Relaxed structures from a DFT study of one Cd atom on free-standing monolayer GaS with one S vacancy in the upper face

They can include metastable forms and reference structures, such as a clean host or a free molecule. Learned potentials proposed many of the starting structures, and made any amorphous part.

A slab (CdGa32S31), relaxed in r2SCAN+rVV10:
64
Lattice="14.3082 0 0 -7.1541 12.3913 0 0 0 19" pbc="T T F"
Cd -5.218 11.281 5.6
S 14.272 0.019 8.607
S 3.554 0.015 8.785
S 7.122 0.021 8.82
S 10.695 0.013 8.784
S 1.755 3.12 8.78
S 5.337 3.115 8.807
S 8.909 3.116 8.809
S 12.489 3.12 8.784
S -0.032 6.219 8.782
S 3.549 6.21 8.818
S 7.123 6.21 8.807
S 10.696 6.21 8.819
S -1.814 9.307 8.779
S 1.751 9.307 8.782
S 5.328 9.309 8.779
S 8.917 9.304 8.785
Ga 1.706 1.021 9.785
Ga 12.535 1.022 9.792
Ga 7.121 10.401 9.785
Ga 8.923 1.05 9.879
Ga 5.326 1.053 9.883
Ga 3.54 4.136 9.876
Ga 7.122 4.147 9.886
Ga 10.705 4.137 9.879
Ga -0.032 4.157 9.856
Ga -1.814 7.25 9.869
Ga 1.75 7.249 9.869
Ga 5.341 7.255 9.876
Ga 8.904 7.25 9.882
Ga -3.598 10.337 9.855
Ga -0.032 10.335 9.869
Ga 3.537 10.338 9.856
Ga 1.528 0.917 12.243
Ga 12.713 0.92 12.248
Ga 7.123 10.607 12.242
Ga 5.293 1.052 12.319
Ga 8.954 1.05 12.316
Ga -0.031 4.14 12.292
Ga 3.525 4.109 12.314
Ga 7.122 4.148 12.328
Ga 10.72 4.11 12.316
Ga -1.816 7.248 12.31
Ga 1.752 7.248 12.309
Ga 5.357 7.282 12.313
Ga 8.889 7.279 12.318
Ga -3.614 10.346 12.291
Ga -0.032 10.337 12.31
Ga 3.552 10.346 12.291
S 3.43 0.024 13.328
S 10.814 0.024 13.333
S 1.706 3.01 13.33
S 12.539 3.012 13.333
S 5.399 9.407 13.329
S 8.847 9.406 13.328
S 7.124 0.018 13.368
S 5.324 3.111 13.4
S 8.92 3.109 13.398
S -0.031 6.2 13.383
S 3.548 6.211 13.363
S 7.121 6.223 13.399
S 10.699 6.211 13.368
S -1.83 9.316 13.385
S 1.768 9.316 13.383

A slab (CdGa32S31), relaxed in r2SCAN+rVV10:
64
Lattice="14.3082 0 0 -7.1541 12.3913 0 0 0 19" pbc="T T F"
Cd 0.006 2.254 5.599
S 7.153 12.382 8.609
S 7.152 0.001 8.821
S -1.791 3.102 8.786
S 1.787 3.103 8.785
S 5.364 3.096 8.812
S 8.939 3.095 8.812
S -0.001 6.198 8.783
S 3.58 6.19 8.822
S 7.153 6.19 8.811
S 10.727 6.19 8.821
S -5.363 9.287 8.783
S -1.785 9.286 8.784
S 1.781 9.286 8.784
S 5.358 9.287 8.783
S -3.575 12.384 8.78
S 3.572 12.383 8.78
Ga 1.737 1 9.788
Ga 12.568 0.999 9.788
Ga 7.152 10.375 9.792
Ga 5.351 1.029 9.879
Ga 8.954 1.028 9.878
Ga -0.002 4.138 9.859
Ga 3.571 4.119 9.884
Ga 7.152 4.127 9.888
Ga 10.732 4.119 9.884
Ga -1.783 7.228 9.872
Ga 1.78 7.228 9.872
Ga 5.371 7.235 9.88
Ga 8.936 7.235 9.88
Ga -3.572 10.318 9.854
Ga -0.002 10.314 9.87
Ga 3.568 10.318 9.856
Ga 1.557 0.899 12.245
Ga 12.749 0.898 12.245
Ga 7.153 10.579 12.247
Ga 5.32 1.03 12.316
Ga 8.986 1.03 12.316
Ga -0.001 4.122 12.295
Ga 3.557 4.09 12.32
Ga 7.153 4.126 12.329
Ga 10.749 4.09 12.32
Ga -1.786 7.228 12.312
Ga 1.783 7.228 12.312
Ga 5.386 7.261 12.318
Ga 8.919 7.261 12.317
Ga -3.586 10.328 12.29
Ga -0.002 10.318 12.309
Ga 3.582 10.328 12.292
S 3.458 0.005 13.332
S 10.847 0.005 13.332
S 1.736 2.992 13.333
S 12.569 2.991 13.332
S 5.427 9.386 13.334
S 8.878 9.386 13.334
S 7.153 0 13.366
S 5.355 3.088 13.401
S 8.95 3.087 13.401
S -0.001 6.182 13.386
S 3.578 6.192 13.369
S 7.153 6.203 13.399
S 10.728 6.192 13.37
S -1.802 9.298 13.383
S 1.798 9.298 13.384

A slab (CdGa32S31), relaxed in r2SCAN+rVV10:
64
Lattice="14.3082 0 0 -7.1541 12.3913 0 0 0 19" pbc="T T F"
Cd 5.216 11.287 5.598
S 0.003 0.003 8.609
S 7.154 0.006 8.823
S -1.787 3.105 8.782
S 1.787 3.103 8.787
S 5.367 3.1 8.81
S 8.94 3.1 8.811
S 0.001 6.204 8.786
S 3.581 6.194 8.823
S 7.154 6.194 8.811
S 10.729 6.195 8.821
S -5.359 9.293 8.782
S -1.782 9.292 8.786
S 1.783 9.291 8.783
S 5.359 9.288 8.787
S -3.574 12.389 8.787
S 3.568 12.39 8.787
Ga 1.74 1.005 9.797
Ga 12.57 1.006 9.787
Ga 7.155 10.384 9.787
Ga 5.353 1.034 9.881
Ga 8.951 1.037 9.885
Ga 0 4.142 9.859
Ga 3.571 4.12 9.881
Ga 7.154 4.131 9.889
Ga 10.737 4.121 9.879
Ga -1.78 7.234 9.873
Ga 1.783 7.234 9.873
Ga 5.372 7.235 9.885
Ga 8.937 7.24 9.879
Ga -3.568 10.322 9.859
Ga 0.001 10.32 9.873
Ga 3.567 10.321 9.859
Ga 12.749 0.906 12.245
Ga 7.158 10.591 12.244
Ga 1.561 0.902 12.253
Ga 5.323 1.034 12.318
Ga 8.985 1.036 12.321
Ga 0.001 4.125 12.295
Ga 3.557 4.094 12.318
Ga 7.155 4.132 12.33
Ga 10.752 4.094 12.317
Ga -1.783 7.232 12.313
Ga 1.785 7.233 12.313
Ga 5.389 7.266 12.321
Ga 8.92 7.267 12.317
Ga -3.582 10.331 12.295
Ga 0.001 10.322 12.313
Ga 3.584 10.331 12.295
S 3.464 0.008 13.335
S 10.849 0.01 13.331
S 1.738 2.998 13.335
S 12.571 2.997 13.333
S 5.432 9.393 13.331
S 8.879 9.391 13.333
S 7.154 0.003 13.37
S 5.356 3.093 13.4
S 8.953 3.095 13.402
S 0 6.185 13.387
S 3.579 6.196 13.37
S 7.156 6.208 13.402
S 10.729 6.196 13.367
S -1.798 9.301 13.387
S 1.8 9.301 13.388

A slab (CdGa32S31), relaxed in r2SCAN+rVV10:
64
Lattice="14.3082 0 0 -7.1541 12.3913 0 0 0 19" pbc="T T F"
S 0.134 0.178 6.761
S 1.802 3.352 6.947
S -3.442 12.37 7.003
S 7.241 0.028 7.249
S 5.381 3.14 7.192
S -0.025 6.275 7.214
S -5.366 9.301 7.166
S -1.783 9.319 7.24
S 8.955 3.097 7.301
S 12.508 3.106 7.29
S 7.128 6.234 7.297
S 10.701 6.209 7.287
S 3.619 6.324 7.261
S 1.833 9.36 7.328
S 5.394 9.38 7.343
S 3.624 12.378 7.35
Ga 1.962 1.238 7.895
Ga 12.741 0.95 8.138
Ga 7.254 10.583 8.078
Ga 5.387 1.044 8.221
Ga 0.031 4.19 8.24
Ga 3.562 4.199 8.208
Ga -3.602 10.378 8.227
Ga 7.144 4.142 8.329
Ga -1.808 7.265 8.324
Ga 1.774 7.27 8.32
Ga 8.915 7.276 8.34
Ga -0.005 10.364 8.331
Ga 8.983 1.047 8.412
Ga 10.72 4.145 8.384
Ga 5.386 7.31 8.403
Ga 3.615 10.348 8.488
Ga 7.199 11.973 10.079
Ga 1.861 1.123 10.319
Ga 3.486 4.089 10.645
Ga 5.311 1.025 10.658
Ga -0.056 4.158 10.69
Ga 1.711 7.223 10.747
Ga -3.722 10.371 10.679
Cd 12.371 1.059 10.827
Ga 7.113 4.104 10.762
Ga 10.693 4.159 10.819
Ga 5.281 7.167 10.847
Ga 8.857 7.238 10.78
Ga -1.856 7.253 10.756
Ga -0.102 10.34 10.761
Ga 8.902 0.994 10.862
Ga 3.466 10.302 10.953
Ga 6.809 10.255 11.599
S 3.452 0.066 11.655
S 1.706 3.006 11.666
S 5.279 3.08 11.746
S 7.036 0.01 11.831
S 3.465 6.1 11.802
S -0.06 6.205 11.807
S 10.656 6.242 11.842
S -1.931 9.338 11.784
S 8.896 3.097 11.871
S -1.798 3.265 11.913
S 7.105 6.159 11.865
S 1.623 9.249 11.872
S 8.882 9.272 11.918
S 3.39 12.3 12.084
S 5.033 9.046 12.239

A slab (CdGa32S31), relaxed in r2SCAN+rVV10:
64
Lattice="14.3082 0 0 -7.1541 12.3913 0 0 0 19" pbc="T T F"
S 1.754 3.216 7.027
S -5.302 9.206 6.954
S 5.246 9.264 7.027
S -3.47 12.379 6.954
S 5.354 3.117 7.149
S 3.535 6.22 7.077
S 7.131 6.195 7.149
S -1.799 9.299 7.15
S 7.214 0.019 7.163
S 10.761 0.004 7.234
S 8.969 3.082 7.249
S 12.531 3.07 7.233
S 10.744 6.134 7.164
S -0.036 6.191 7.191
S 1.773 9.326 7.191
S -7 12.303 7.671
Ga -3.63 10.356 8.125
Ga 5.385 1.023 8.179
Ga 2.161 1.245 8.161
Ga 7.14 4.138 8.236
Ga 3.542 4.185 8.179
Ga -1.82 7.24 8.239
Ga 1.772 7.237 8.214
Ga 5.301 7.231 8.179
Ga 8.96 7.216 8.178
Ga 7.156 9.898 8.162
Ga -0.027 10.347 8.238
Ga 8.955 1.022 8.333
Ga 12.517 1.034 8.302
Ga 0.008 4.131 8.296
Ga 10.745 4.125 8.333
Ga 3.58 10.318 8.296
Ga 14.258 0.031 10.169
Ga 5.279 1.044 10.621
Ga 1.916 1.323 10.573
Ga 3.534 4.203 10.628
Ga 5.281 7.23 10.629
Ga 1.746 7.252 10.645
Ga 8.889 7.296 10.621
Ga 6.967 10.073 10.574
Ga -3.715 10.404 10.585
Ga 7.129 4.144 10.663
Ga -1.86 7.283 10.669
Ga -0.085 10.36 10.668
Ga 8.866 0.999 10.789
Ga -0.056 4.185 10.758
Ga 10.722 4.212 10.789
Ga 3.5 10.346 10.759
Cd 12.121 1.259 10.911
S 3.485 0.052 11.712
S 5.309 3.121 11.679
S 3.522 6.227 11.743
S 7.106 6.232 11.679
S -0.046 6.292 11.734
S 1.68 9.284 11.734
S 8.851 9.346 11.713
S -1.921 9.369 11.68
S 7.016 0.021 11.763
S 8.9 3.121 11.779
S 1.795 3.23 11.811
S 10.644 6.303 11.763
S 5.254 9.223 11.811
S -1.811 3.403 12.044
S 3.298 12.255 12.046

A slab (CdGa32S31), relaxed in r2SCAN+rVV10:
64
Lattice="14.3082 0 0 -7.1541 12.3913 0 0 0 19" pbc="T T F"
S 7.213 12.075 6.72
S 5.163 9.138 7.002
S -5.251 9.148 7.08
S 3.402 12.325 7.206
S 7.053 0.013 7.335
S 8.921 3.096 7.335
S -1.776 3.211 7.337
S 3.474 6.084 7.345
S 10.729 6.144 7.301
S 7.119 6.16 7.268
S 1.683 9.242 7.272
S -1.817 9.282 7.312
S 3.53 0.01 7.357
S 1.7 3.009 7.435
S 5.298 3.088 7.378
S -0.026 6.162 7.393
Ga 7.094 10.078 7.909
Ga 1.503 0.79 8.158
Cd 12.657 0.862 8.19
Ga 3.518 10.282 8.222
Ga 5.292 7.203 8.274
Ga 8.938 7.199 8.306
Ga -3.641 10.298 8.323
Ga 8.894 1.008 8.354
Ga 7.124 4.128 8.386
Ga 10.732 4.112 8.405
Ga -1.832 7.219 8.39
Ga 1.743 7.223 8.406
Ga -0.047 10.326 8.379
Ga 5.299 1.035 8.451
Ga -0.038 4.114 8.504
Ga 3.496 4.057 8.477
Ga 0.262 0.177 10.231
Ga 7.132 10.19 10.346
Ga 5.357 7.311 10.711
Ga 8.926 7.268 10.742
Ga 3.586 10.353 10.668
Ga 8.901 1.091 10.789
Ga 7.139 4.185 10.82
Ga 10.693 4.195 10.846
Ga -1.839 7.3 10.824
Ga 1.772 7.306 10.834
Ga -3.663 10.391 10.77
Ga -0.03 10.375 10.813
Ga 5.364 1.105 10.882
Ga 3.591 4.225 10.918
Ga 12.505 1.197 10.973
Ga -0.006 4.227 10.965
Ga 1.745 1.322 11.601
S 5.415 9.404 11.709
S 8.827 9.361 11.739
S 10.746 0.032 11.815
S 7.126 6.273 11.828
S 7.156 0.041 11.916
S 8.917 3.135 11.907
S -0.04 6.332 11.945
S 3.607 6.327 11.886
S 10.684 6.263 11.901
S -1.858 9.379 11.87
S 1.807 9.39 11.857
S 3.604 0.041 12.006
S 5.376 3.164 11.961
S -1.826 3.205 12.052
S 1.826 3.459 12.28

A slab (CdGa32S31), relaxed in r2SCAN+rVV10:
64
Lattice="14.3082 0 0 -7.1541 12.3913 0 0 0 19" pbc="T T F"
S -7.085 12.351 6.151
S -1.754 3.088 6.329
S 3.603 12.365 6.329
S 1.807 3.08 6.439
S 5.392 3.085 6.434
S 8.972 3.08 6.442
S -3.544 6.179 6.433
S 0.038 6.172 6.431
S 3.614 6.174 6.445
S 7.179 6.179 6.434
S -5.313 9.263 6.377
S -1.737 9.263 6.399
S 1.827 9.272 6.432
S 5.39 9.284 6.44
S -3.524 12.359 6.378
S 0.031 12.371 6.435
Ga 1.767 0.949 7.397
Ga 12.63 0.968 7.384
Ga 7.216 10.385 7.398
Ga 5.38 1.01 7.486
Ga 9.014 0.988 7.458
Ga -0.013 4.09 7.48
Ga 3.594 4.104 7.511
Ga 7.182 4.114 7.498
Ga 10.805 4.092 7.457
Ga -1.747 7.212 7.493
Ga 1.822 7.208 7.503
Ga 5.398 7.225 7.512
Ga 8.97 7.227 7.485
Ga -3.53 10.298 7.457
Ga 0.033 10.297 7.493
Ga 3.605 10.356 7.48
Ga 1.595 0.807 9.858
Cd 12.969 0.773 9.93
Ga 5.335 1.012 9.919
Ga 8.994 0.966 9.894
Ga 0.023 4.114 9.934
Ga 3.568 4.077 9.947
Ga 7.127 4.145 9.942
Ga 10.814 4.117 9.894
Ga -1.75 7.217 9.933
Ga 1.823 7.208 9.936
Ga 5.407 7.262 9.948
Ga 8.944 7.265 9.919
Ga -3.54 10.304 9.899
Ga 0.028 10.297 9.932
Ga 3.602 10.314 9.934
Ga 7.251 10.607 9.859
S 1.752 2.945 10.935
S 5.478 9.4 10.935
S 5.372 3.071 11.025
S 8.987 3.071 10.953
S -3.569 6.194 10.972
S 0.042 6.177 11.011
S 3.61 6.176 11.007
S 7.181 6.202 11.025
S -1.763 9.279 11.011
S 1.824 9.266 11.011
S -5.376 9.359 10.954
S -3.64 12.366 10.955
S 0.005 12.383 10.974
S -1.763 3.12 11.081
S 3.57 12.357 11.082
Ga 10.838 2.001 12.849

A slab (CdGa32S31), relaxed in r2SCAN+rVV10:
64
Lattice="14.3082 0 0 -7.1541 12.3913 0 0 0 19" pbc="T T F"
S -7.038 12.324 6.291
S -1.849 3.305 6.524
S 3.367 12.339 6.524
S 3.584 0.016 6.647
S -1.797 9.298 6.643
S 8.932 9.279 6.648
S 7.082 0.028 6.718
S 1.727 3.129 6.688
S 5.312 3.129 6.712
S 8.885 3.13 6.733
S -0.021 6.242 6.697
S 3.539 6.218 6.733
S 7.1 6.226 6.712
S 10.671 6.243 6.718
S 1.737 9.288 6.697
S 5.308 9.331 6.689
Ga 1.684 0.98 7.58
Cd 12.552 1.013 7.572
Ga 7.148 10.443 7.581
Ga 8.92 1.026 7.739
Ga -0.104 4.158 7.721
Ga 10.725 4.152 7.739
Ga -3.584 10.33 7.677
Ga 3.501 10.402 7.721
Ga 5.309 1.058 7.761
Ga 3.508 4.14 7.778
Ga 7.097 4.163 7.786
Ga -1.819 7.254 7.752
Ga 1.743 7.254 7.788
Ga 5.323 7.283 7.778
Ga 8.892 7.264 7.761
Ga -0.039 10.338 7.752
Ga 1.457 0.814 10.032
Ga 7.177 10.723 10.033
Ga 12.394 1.104 10.133
Ga -3.556 10.313 10.107
Ga 5.329 1.093 10.195
Ga 8.907 1.063 10.191
Ga -0.094 4.116 10.169
Ga 3.481 4.101 10.214
Ga 10.686 4.145 10.192
Ga 7.076 4.175 10.226
Ga -1.814 7.242 10.195
Ga 1.75 7.25 10.217
Ga 8.872 7.228 10.195
Ga 5.342 7.325 10.214
Ga -0.025 10.34 10.195
Ga 3.542 10.413 10.169
S 3.438 0.003 11.152
S 1.645 2.927 11.162
S 8.87 9.41 11.152
S 5.441 9.502 11.162
S 7.098 0.024 11.269
S 10.698 0.046 11.339
S 5.289 3.12 11.314
S 8.879 3.134 11.267
S 12.463 3.102 11.338
S -0.038 6.185 11.274
S 3.541 6.216 11.275
S 7.096 6.25 11.314
S 10.682 6.23 11.269
S -1.822 9.312 11.278
S 1.777 9.33 11.274
Ga -5.842 11.629 12.709

A slab (CdGa32S31), relaxed in r2SCAN+rVV10:
64
Lattice="14.3082 0 0 -7.1541 12.3913 0 0 0 19" pbc="T T F"
S -7.141 12.383 6.01
S -1.774 3.099 6.181
S 1.799 3.099 6.18
S 5.38 3.091 6.211
S 8.954 3.091 6.212
S -3.566 6.187 6.222
S 0.013 6.195 6.189
S 3.592 6.187 6.222
S 7.167 6.186 6.211
S -5.344 9.283 6.18
S -1.769 9.282 6.188
S 1.796 9.282 6.19
S 5.37 9.283 6.18
S -3.557 12.377 6.179
S 0.013 12.386 6.221
S 3.583 12.377 6.181
Ga 1.757 0.998 7.184
Ga 12.58 0.998 7.18
Ga 7.168 10.371 7.185
Ga 5.366 1.024 7.279
Ga 8.967 1.024 7.28
Ga 0.014 4.131 7.26
Ga 3.583 4.113 7.279
Ga 7.166 4.123 7.289
Ga 10.751 4.113 7.28
Ga -1.769 7.225 7.276
Ga 1.794 7.224 7.276
Ga 5.383 7.232 7.279
Ga 8.95 7.232 7.279
Ga -3.556 10.314 7.26
Ga 0.013 10.31 7.276
Ga 3.583 10.313 7.261
Ga 1.564 0.885 9.639
Ga 12.756 0.896 9.636
Ga 7.169 10.594 9.64
Ga 5.331 1.025 9.717
Ga 8.999 1.026 9.718
Ga 0.013 4.112 9.698
Ga 3.566 4.082 9.717
Ga 7.165 4.124 9.729
Ga 10.765 4.085 9.718
Ga -1.771 7.223 9.715
Ga 1.797 7.223 9.715
Ga 5.401 7.261 9.717
Ga 8.932 7.261 9.717
Ga -3.572 10.323 9.697
Ga 0.013 10.313 9.715
Ga 3.599 10.323 9.698
S 3.468 0.001 10.736
S 10.863 0.002 10.738
S 1.747 2.977 10.735
S 12.584 2.982 10.738
S 5.449 9.389 10.736
S 8.887 9.387 10.736
S 5.367 3.084 10.799
S 8.964 3.085 10.799
S -3.568 6.187 10.77
S 0.013 6.174 10.789
S 3.593 6.186 10.769
S 7.166 6.201 10.799
S -1.787 9.292 10.789
S 1.813 9.293 10.789
S 0.011 12.387 10.77
Cd -7.141 12.376 12.99

A slab (CdGa32S31), relaxed in r2SCAN+rVV10:
64
Lattice="14.3082 0 0 -7.1541 12.3913 0 0 0 19" pbc="T T F"
S -1.785 3.109 7.158
S 1.781 3.109 7.157
S 5.359 3.096 7.163
S 8.945 3.096 7.164
S -3.575 6.198 7.155
S -0.002 6.192 7.191
S 3.572 6.198 7.155
S 7.153 6.201 7.164
S -5.354 9.292 7.153
S -1.794 9.295 7.192
S 1.79 9.296 7.191
S 5.35 9.292 7.154
S -3.571 12.382 7.156
S -0.002 12.388 7.155
S 3.569 12.381 7.157
S 14.307 0 7.343
Ga 5.366 1.027 8.232
Ga 8.939 1.027 8.231
Ga 3.571 4.136 8.232
Ga 7.152 4.131 8.229
Ga 10.733 4.136 8.233
Ga 1.793 7.224 8.25
Ga 5.358 7.23 8.232
Ga 8.948 7.23 8.232
Ga -0.002 10.335 8.25
Ga 1.851 1.069 8.279
Ga 12.455 1.069 8.281
Ga -0.003 4.12 8.257
Ga -1.796 7.224 8.251
Ga 7.152 10.25 8.274
Ga -3.588 10.331 8.255
Ga 3.584 10.331 8.256
Ga 5.399 1.031 10.671
Ga 8.906 1.031 10.671
Ga 1.984 1.147 10.707
Ga 12.322 1.146 10.709
Ga -0.002 4.125 10.702
Ga 7.152 4.131 10.664
Ga 3.591 4.162 10.671
Ga 10.714 4.162 10.672
Ga -1.796 7.225 10.688
Ga 1.793 7.225 10.686
Ga 5.345 7.201 10.671
Ga 8.96 7.201 10.671
Ga 7.152 10.099 10.701
Ga -3.586 10.33 10.7
Ga -0.002 10.334 10.686
Ga 3.581 10.329 10.701
S 5.369 3.102 11.738
S 8.935 3.102 11.738
S 7.153 6.19 11.737
Cd 0 -0.001 11.847
S 7.153 0 11.775
S -1.834 3.183 11.805
S 1.83 3.183 11.805
S -3.578 6.197 11.775
S -0.001 6.201 11.754
S 3.575 6.197 11.775
S -5.317 9.215 11.805
S 5.313 9.216 11.804
S -1.787 9.292 11.752
S 1.782 9.291 11.752
S -3.483 12.387 11.805
S 3.479 12.387 11.805

A slab (CdGa32S31), relaxed in r2SCAN+rVV10:
64
Lattice="14.3082 0 0 -7.1541 12.3913 0 0 0 19" pbc="T T F"
S 0.3 0.095 6.721
S 1.821 3.336 6.999
S -3.395 12.349 7.077
S -1.821 3.265 7.204
S 7.195 0.01 7.297
S 5.377 3.129 7.265
S 8.932 3.1 7.331
S -0.01 6.296 7.269
S 3.62 6.325 7.342
S 10.668 6.26 7.332
S -1.794 9.307 7.309
S 3.481 12.307 7.332
S 7.127 6.243 7.374
S 1.803 9.315 7.39
S 8.908 9.313 7.353
S 5.396 9.399 7.431
Ga 1.974 1.194 7.907
Cd 12.73 0.98 8.19
Ga 0.007 4.187 8.219
Ga 7.22 10.679 8.155
Ga 5.388 1.035 8.302
Ga 3.561 4.191 8.271
Ga -3.587 10.379 8.319
Ga 8.956 1.024 8.402
Ga 7.139 4.142 8.382
Ga 10.726 4.168 8.351
Ga -1.813 7.252 8.375
Ga 1.768 7.253 8.403
Ga 8.906 7.268 8.447
Ga -0.015 10.352 8.387
Ga 5.388 7.32 8.474
Ga 3.571 10.351 8.501
Ga 7.132 12.059 10.231
Ga 1.895 1.104 10.344
Ga 5.321 1.011 10.739
Ga -0.021 4.093 10.666
Ga 3.499 4.081 10.708
Ga 8.866 1.016 10.843
Ga 7.098 4.1 10.817
Ga 10.659 4.12 10.786
Ga -1.848 7.213 10.809
Ga 1.711 7.187 10.831
Ga -0.09 10.317 10.821
Ga -3.679 10.351 10.766
Ga 5.289 7.153 10.915
Ga 8.877 7.178 10.879
Ga 12.368 0.946 10.969
Ga 3.489 10.266 10.961
Ga 6.877 10.201 11.597
S 3.46 0.05 11.735
S 1.716 2.985 11.707
S 5.283 3.068 11.824
S 12.498 3.052 11.812
S 8.896 3.084 11.903
S -0.076 6.115 11.854
S 3.476 6.087 11.884
S 10.694 6.156 11.911
S 1.648 9.243 11.941
S -1.9 9.294 11.866
S -0.083 12.382 11.898
S 7.101 6.137 11.958
S 8.917 9.234 12.001
S 3.464 12.354 12.049
S 5.068 9.063 12.279
